DFT results

ordered Zn₆Ga₀.₅Al₁.₅Sb₄Te₅ (P1) by r2SCAN+rVV10 -> calculated E_g 1.29 eV